Relaxed structures from a DFT study of the aqueous equilibrium [Sn(NO3)(H2O)3]⁺ ⇌ [Sn(NO3)(OH)(H2O)] + H2O + H⁺; ligand, in any protonation state: nitrate

They can include metastable forms and fragments. Learned potentials proposed many of the starting structures.

A dissolved species (3 H, 1 N, 5 O and 1 Sn atoms, singlet), relaxed in B3LYP-D4 in a continuum of water:
10
pbc="F F F"
Sn -0.316 -0.086 -1.316
O 1.235 -0.268 0.453
N 1.39 -1.522 0.68
O 0.713 -2.32 0
O 2.184 -1.889 1.54
O -0.102 2.116 -0.52
O -1.823 -0.17 0.087
H -0.265 2.808 -1.184
H -0.687 2.327 0.231
H -2.329 -0.996 0.029

A dissolved species (5 H, 1 N, 6 O and 1 Sn atoms, singlet), relaxed in B3LYP-D4 in a continuum of water:
13
pbc="F F F"
Sn -0.065 0.393 1.406
O -1.659 1.464 -0.391
N -1.755 1.222 -1.627
O -2.096 2.12 -2.407
O -1.508 0.067 -2.053
O 1.427 0.973 0.098
O -0.605 -1.403 0.004
O 1.653 -1.209 1.976
H 1.118 1.645 -0.531
H 2.54 -0.939 1.681
H -0.951 -0.997 -0.836
H 0.163 -1.944 -0.246
H 1.738 -1.392 2.927

A dissolved species (7 H, 1 N, 7 O and 1 Sn atoms, singlet), relaxed in B3LYP-D4 in a continuum of water:
16
pbc="F F F"
Sn 0.304 0.394 -0.748
O 0.014 2.344 1.336
N -0.464 2.084 2.466
O 0.058 2.546 3.494
O -1.484 1.348 2.557
O 2.522 -0.682 -1.675
O -0.472 -1.669 -1.791
O -1.866 0.029 0.231
O 0.806 -0.78 0.881
H -1.328 -1.957 -1.43
H -1.853 0.524 1.094
H 1.761 -0.944 0.919
H 2.714 -0.419 -2.59
H -2.58 0.428 -0.292
H 2.477 -1.652 -1.699
H -0.611 -1.595 -2.751

A dissolved species (1 H, 1 N, 4 O and 1 Sn atoms, singlet), relaxed in B3LYP-D4 in a continuum of water:
7
pbc="F F F"
Sn 1.117 1.077 0.572
O 0.736 -0.875 -0.806
N -0.314 -0.425 -1.366
O -0.712 0.715 -0.965
O -0.898 -1.043 -2.233
O -0.072 0.145 1.943
H 0.142 0.404 2.855

A dissolved species (3 H, 1 N, 5 O and 1 Sn atoms, singlet), relaxed in B3LYP-D4 in a continuum of water:
10
pbc="F F F"
Sn -0.301 -0.094 -1.308
O 1.239 -0.272 0.476
N 1.381 -1.526 0.709
O 0.699 -2.321 0.03
O 2.168 -1.898 1.573
O -0.112 2.114 -0.525
O -1.82 -0.162 0.082
H -0.155 2.798 -1.216
H -0.786 2.36 0.134
H -2.313 -0.998 0.045

A dissolved species with 12 outer waters (27 H, 1 N, 17 O and 1 Sn atoms, singlet), relaxed in B3LYP-D4 in a continuum of water:
46
pbc="F F F"
Sn 0.227 -0.944 -3.219
O 2.259 -0.783 -2.05
N 2.685 -1.959 -1.771
O 2.011 -2.935 -2.135
O 3.744 -2.079 -1.15
O 0.312 1.268 -2.749
O -0.685 -1.172 -1.368
H -0.584 1.664 -2.957
H 0.49 1.504 -1.787
H -1.194 -2.01 -1.255
O -3.598 -1.409 0.866
H -3.346 -0.628 0.324
H -2.874 -1.491 1.526
O 3.29 2.091 0.678
H 3.878 2.285 -0.068
H 2.371 2.162 0.316
O 3.659 3.75 2.875
H 3.528 3.198 2.07
H 3.522 4.66 2.572
O -2.616 0.648 -0.808
H -1.852 0.037 -0.994
H -2.27 1.359 -0.229
O -2.309 -3.348 -0.745
H -2.883 -2.73 -0.237
H -1.78 -3.793 -0.044
O 0.721 1.914 -0.201
H -0.054 2.452 0.073
H 0.587 1.05 0.274
O -1.346 -1.817 2.501
H -1.263 -1.59 3.44
H -0.646 -1.292 2.027
O -2.219 2.021 -3.156
H -2.511 1.57 -2.323
H -2.445 2.956 -3.036
O -0.806 -4.298 1.422
H -0.992 -3.476 1.936
H -1.235 -5.01 1.919
O 0.419 -0.512 0.947
H 0.109 -0.864 0.065
H 1.38 -0.717 1.042
O 3.161 -0.637 1.316
H 3.289 0.315 1.098
H 3.551 -1.113 0.562
O -1.726 2.941 0.613
H -2.125 3.748 0.25
H -1.833 3.017 1.574

A dissolved species with 12 outer waters (31 H, 1 N, 19 O and 1 Sn atoms, singlet), relaxed in B3LYP-D4 in a continuum of water:
52
pbc="F F F"
Sn 0.499 1.031 -0.381
O 1.562 2.867 0.858
N 1.582 4.006 0.29
O 2.097 4.962 0.886
O 1.087 4.132 -0.844
O 3.184 0.693 -0.821
O -1.048 -1.241 -0.494
O -1.234 1.925 0.906
O 1.059 0.001 1.387
H -1.318 -1.398 0.433
H -1.208 1.748 1.886
H 1.749 -0.657 1.169
H 3.245 0.637 -1.808
H -2.141 1.632 0.6
H 3.287 -0.227 -0.489
H -1.863 -1.061 -1.024
O 3.155 0.593 -3.543
H 2.397 -0.03 -3.682
H 3.916 0.167 -3.966
O -1.206 1.325 3.564
H -1.315 0.369 3.392
H -0.24 1.409 3.745
O 4.804 2.652 0.23
H 5.712 2.428 -0.02
H 4.255 1.923 -0.147
O 1.003 -2.642 -1.506
H 0.794 -3.58 -1.632
H 0.191 -2.232 -1.106
O -3.668 1.096 0.163
H -3.791 0.413 0.866
H -3.553 0.573 -0.662
O -1.03 -1.283 2.351
H -0.188 -0.831 2.025
H -0.75 -2.095 2.798
O -3.764 -0.855 2.108
H -2.799 -1.003 2.233
H -4.083 -0.542 2.968
O 2.944 -1.833 0.24
H 3.579 -2.514 0.507
H 2.31 -2.266 -0.383
O -3.206 -0.571 -2.019
H -2.971 -0.23 -2.895
H -3.918 -1.243 -2.168
O 1.011 -1.082 -3.791
H 1.018 -1.676 -3.002
H 0.21 -0.546 -3.686
O 1.563 1.31 3.666
H 1.883 0.658 4.306
H 1.471 0.81 2.806
O -5.166 -2.443 -2.374
H -5.06 -3.189 -1.763
H -6.046 -2.086 -2.172

A dissolved species with 12 outer waters (31 H, 1 N, 19 O and 1 Sn atoms, singlet), relaxed in B3LYP-D4 in a continuum of water:
52
pbc="F F F"
Sn 1.029 -1.083 -1.151
O 2.891 -0.658 0.398
N 3.546 -1.644 0.859
O 4.027 -1.552 2.005
O 3.696 -2.664 0.173
O 0.364 0.651 -0.183
O 0.517 -2.291 0.828
O 2.66 0.786 -2.352
O -1.611 -1.379 -1.495
H -0.087 1.255 -0.81
H 0.346 -1.813 1.685
H -0.266 -2.87 0.668
H 2.128 1.257 -3.011
H 2.956 1.486 -1.716
H -2.23 -0.659 -1.23
H -1.848 -1.68 -2.407
O -1.688 -3.649 -0.074
H -1.822 -2.789 -0.556
H -2.466 -3.761 0.493
O -1.481 0.776 1.724
H -0.775 0.688 1.02
H -1.19 0.127 2.397
O -1.349 2.36 -1.66
H -1.445 2.402 -2.623
H -2.107 1.818 -1.335
O -3.125 0.664 -0.438
H -2.735 0.659 0.471
H -4.087 0.71 -0.333
O 1.777 2.175 1.471
H 1.063 2.756 1.823
H 1.284 1.571 0.844
O -1.624 -4.975 -2.523
H -2.331 -5.633 -2.597
H -1.684 -4.633 -1.601
O -2.137 -2.619 -3.864
H -1.949 -3.51 -3.476
H -1.453 -2.488 -4.539
O 3.555 2.658 -0.541
H 2.93 2.628 0.226
H 3.515 3.568 -0.869
O 0.069 -1.037 3.183
H -0.041 -1.644 3.931
H 0.915 -0.537 3.356
O -0.604 3.392 2.3
H -0.996 2.497 2.181
H -0.835 3.872 1.47
O 2.37 0.346 3.43
H 3.015 -0.252 2.999
H 2.197 1.046 2.75
O -1.198 4.642 -0.127
H -1.243 3.868 -0.738
H -0.439 5.16 -0.434
